Simulation summary

Compound; System; Method; Remark; Intensity-weighted ⟨ν̃_harm⟩ [cm⁻¹]
amorphous SiO2 with a surface OH density of 4.1 nm⁻²; "band of the rock of CH3 bonded to Si (the highest in wavenumber of 3 such; 2 modes per cell) at the reacting site after the step O-H* + SiMe3(NEt2) → O-SiMe2(NEt2)* + CH4, 1.5 nm² supercell"; PBEsol; "such values missed their lab check in r2SCAN+rVV10; one small patch, and a learned potential made the glass; the product may have lower forms"; 804